With HSE06, we obtain for CdAsP (No. 33) a calculated band-gap energy of 1.85 eV.